{"formula": "MgO", "sg": "Fm-3m", "case": "interstitial B, with the pure elements as reservoirs", "xc": "HSE06", "remark": "a lower state may be missing; not checked against measurements", "ΔH_f (E_F = E_VBM + E_g/2) [eV]": 3.98, "lowest-formation-energy charge state at midgap [e]": 3, "ΔE_f(q = +3) with the Fermi energy at the VBM [eV]": -5.83, "ΔE_f(q = 0) with the Fermi energy at the VBM [eV]": 8.00, "ΔE_f(q = -1) with the Fermi energy at the VBM [eV]": 13.25}
{"formula": "ScAl7N8", "sg": "Cm", "case": "As substitutional on N (AsN), chemically ordered alloy, 2a site, 4 Al neighbors, mean bond length 1.94 Å, elemental reservoirs", "xc": "rev-vdW-DF2 with HSE06 band edges", "remark": "not checked against measurements", "ΔH_f (E_F = E_VBM + E_g/2) [eV]": 4.24, "lowest-formation-energy charge state at midgap [e]": 0.00}
{"formula": "B3 aluminum arsenide", "case": "In substitutional on Al (InAl), each chemical potential set to the energy per atom of the pure element", "xc": "HSE06", "remark": "not checked against measurements", "ΔH_f (E_F = E_VBM + E_g/2) [eV]": 0.66, "lowest-formation-energy charge state at midgap [e]": 0.00, "ΔE_f(q = 0) with the Fermi energy at the VBM [eV]": 0.66}
{"formula": "wurtzite cadmium selenide", "case": "As substitutional on Cd (AsCd), each chemical potential set to the energy per atom of the pure element", "xc": "r²SCAN+rVV10 with HSE06 band edges", "remark": "not checked against measurements", "ΔH_f (E_F = E_VBM + E_g/2) [eV]": 2.19, "lowest-formation-energy charge state at midgap [e]": 1}
{"formula": "2H-MoS2", "sg": "P63/mmc", "case": "Hf on Mo's site, with the pure elements as reservoirs", "xc": "rev-vdW-DF2 with HSE06 band edges", "remark": "not checked against measurements", "ΔH_f (E_F = E_VBM + E_g/2) [eV]": -1.00, "lowest-formation-energy charge state at midgap [e]": -2}
{"formula": "zinc-blende GeSi", "sg": "F-43m", "case": "Gd on Ge's site, with the pure elements as reservoirs", "xc": "rev-vdW-DF2 with HSE06 band edges", "remark": "not converged with the cell's size; the guest's 4f shell is frozen; not checked against measurements", "ΔH_f (E_F = E_VBM + E_g/2) [eV]": 1.85, "lowest-formation-energy charge state at midgap [e]": -1}
{"formula": "GaAl7N8", "sg": "Cm", "case": "interstitial O (O_i), chemically ordered alloy, elemental reservoirs (Δμ_i = 0 for all species)", "xc": "HSE06", "remark": "a lower state may be missing; not checked against measurements", "ΔH_f (E_F = E_VBM + E_g/2) [eV]": 1.37, "lowest-formation-energy charge state at midgap [e]": 0.00, "ΔE_f(q = +1) with the Fermi energy at the VBM [eV]": 0.32, "ΔE_f(q = 0) with the Fermi energy at the VBM [eV]": 1.37, "ΔE_f(q = -2) with the Fermi energy at the VBM [eV]": 7.77}
{"formula": "zinc-blende gallium antimonide", "case": "Cu substitutional on Ga (CuGa), each chemical potential set to the energy per atom of the pure element", "xc": "rev-vdW-DF2 with HSE06 band edges", "remark": "an unsure finite-size correction; not checked against measurements", "ΔH_f (E_F = E_VBM + E_g/2) [eV]": 0.83, "lowest-formation-energy charge state at midgap [e]": -2}
{"formula": "ferroelectric orthorhombic zirconium dioxide", "case": "interstitial H (H_i), each chemical potential set to the energy per atom of the pure element", "xc": "HSE06", "remark": "a lower state may be missing; not checked against measurements", "ΔH_f (E_F = E_VBM + E_g/2) [eV]": 0.02, "lowest-formation-energy charge state at midgap [e]": 1, "ΔE_f(q = +1) with the Fermi energy at the VBM [eV]": -2.74, "ΔE_f(q = -1) with the Fermi energy at the VBM [eV]": 5.23}
{"formula": "alpha-arsenic selenide", "case": "interstitial O (O_i), each chemical potential set to the energy per atom of the pure element", "xc": "rev-vdW-DF2 with HSE06 band edges", "remark": "a lower state may be missing; not checked against measurements", "ΔH_f (E_F = E_VBM + E_g/2) [eV]": -0.75, "lowest-formation-energy charge state at midgap [e]": 0.00}
{"formula": "wurtzite GaN", "sg": "P63mc", "case": "interstitial Pd, with the pure elements as reservoirs", "xc": "rev-vdW-DF2 with HSE06 band edges", "remark": "a lower state may be missing; not checked against measurements", "ΔH_f (E_F = E_VBM + E_g/2) [eV]": 6.09, "lowest-formation-energy charge state at midgap [e]": 0.00}
{"formula": "B20 ruthenium monosilicide", "case": "interstitial As (As_i), each chemical potential set to the energy per atom of the pure element", "xc": "rev-vdW-DF2 with HSE06 band edges", "remark": "an unsure finite-size correction; not converged with the cell's size; a lower state may be missing; the guest may have taken a host atom's site; not checked against measurements", "ΔH_f (E_F = E_VBM + E_g/2) [eV]": 6.45, "lowest-formation-energy charge state at midgap [e]": 1}
{"formula": "h-boron nitride", "sg": "P63/mmc", "case": "interstitial Zn (Zn_i), each chemical potential set to the energy per atom of the pure element", "xc": "HSE06", "remark": "a lower state may be missing; not checked against measurements", "ΔH_f (E_F = E_VBM + E_g/2) [eV]": 4.88, "lowest-formation-energy charge state at midgap [e]": 1, "ΔE_f(q = +2) with the Fermi energy at the VBM [eV]": -0.28, "ΔE_f(q = +1) with the Fermi energy at the VBM [eV]": 2.13, "ΔE_f(q = 0) with the Fermi energy at the VBM [eV]": 5.10, "ΔE_f(q = -1) with the Fermi energy at the VBM [eV]": 10.27}
{"formula": "ZnO", "case": "substitutional K impurity at the Zn site, using elemental reference phases for the atomic chemical potentials", "xc": "HSE06", "remark": "not checked against measurements", "ΔH_f (E_F = E_VBM + E_g/2) [eV]": 2.88, "lowest-formation-energy charge state at midgap [e]": -1, "ΔE_f(q = 0) with the Fermi energy at the VBM [eV]": 3.88, "ΔE_f(q = -1) with the Fermi energy at the VBM [eV]": 4.15}
{"formula": "tetragonal BTO", "case": "Ta substitutional on Ba (TaBa), each chemical potential set to the energy per atom of the pure element", "xc": "r²SCAN with HSE06 band edges", "remark": "the perfect host is probably unstable at 0 K; not checked against measurements", "ΔH_f (E_F = E_VBM + E_g/2) [eV]": -0.02, "lowest-formation-energy charge state at midgap [e]": 3}
{"formula": "B-tantala", "sg": "C2/c", "case": "P substitutional on Ta (PTa), each chemical potential set to the energy per atom of the pure element", "xc": "rev-vdW-DF2 with HSE06 band edges", "remark": "not checked against measurements", "ΔH_f (E_F = E_VBM + E_g/2) [eV]": 4.19, "lowest-formation-energy charge state at midgap [e]": 0.00}
{"formula": "3C-gallium(III) phosphide", "case": "Ge substitutional on P (GeP), each chemical potential set to the energy per atom of the pure element", "xc": "r²SCAN with HSE06 band edges", "remark": "not checked against measurements", "ΔH_f (E_F = E_VBM + E_g/2) [eV]": 1.36, "lowest-formation-energy charge state at midgap [e]": -1}
{"formula": "HfO2", "sg": "P42/nmc", "case": "La on Hf's site, with the pure elements as reservoirs", "xc": "r²SCAN with HSE06 band edges", "remark": "not checked against measurements", "ΔH_f (E_F = E_VBM + E_g/2) [eV]": 1.49, "lowest-formation-energy charge state at midgap [e]": -1}
{"formula": "cubic boron arsenide", "case": "interstitial Cu (Cu_i), each chemical potential set to the energy per atom of the pure element", "xc": "rev-vdW-DF2 with HSE06 band edges", "remark": "a lower state may be missing; not checked against measurements", "ΔH_f (E_F = E_VBM + E_g/2) [eV]": 3.62, "lowest-formation-energy charge state at midgap [e]": 1}
{"formula": "GeSi3", "sg": "P-4m2", "case": "H substitutional on Ge (HGe), chemically ordered alloy, elemental reservoirs (Δμ_i = 0 for all species)", "xc": "HSE06", "remark": "not checked against measurements", "ΔH_f (E_F = E_VBM + E_g/2) [eV]": 3.38, "lowest-formation-energy charge state at midgap [e]": 0.00, "ΔE_f(q = 0) with the Fermi energy at the VBM [eV]": 3.38, "ΔE_f(q = -1) with the Fermi energy at the VBM [eV]": 4.01}
{"formula": "silicon-I", "case": "substitutional C dopant (CSi), each chemical potential set to the energy per atom of the pure element", "xc": "r²SCAN with HSE06 band edges", "remark": "not checked against measurements", "ΔH_f (E_F = E_VBM + E_g/2) [eV]": 1.59, "lowest-formation-energy charge state at midgap [e]": 0.00}
{"formula": "B4C", "sg": "Cm", "case": "interstitial P, with the pure elements as reservoirs", "xc": "rev-vdW-DF2 with HSE06 band edges", "remark": "a lower state may be missing; not checked against measurements", "ΔH_f (E_F = E_VBM + E_g/2) [eV]": 6.36, "lowest-formation-energy charge state at midgap [e]": 0.00}
{"formula": "YAG (Y3Al5O12)", "sg": "Ia-3d", "case": "Mg on Al's site, on the 16a site with 6 O neighbours at a mean 1.92 Å, with the pure elements as reservoirs", "xc": "rev-vdW-DF2 with HSE06 band edges", "remark": "not checked against measurements", "ΔH_f (E_F = E_VBM + E_g/2) [eV]": 1.82, "lowest-formation-energy charge state at midgap [e]": -1}
{"formula": "Zn2SnO4 (zinc orthostannate)", "sg": "P4122", "case": "Ga substitutional on Zn (GaZn), site 4a, first shell 6 × O at 2.13 Å on average, μ_i = μ_i(elemental)", "xc": "rev-vdW-DF2 with HSE06 band edges", "remark": "not checked against measurements", "ΔH_f (E_F = E_VBM + E_g/2) [eV]": -1.96, "lowest-formation-energy charge state at midgap [e]": 1}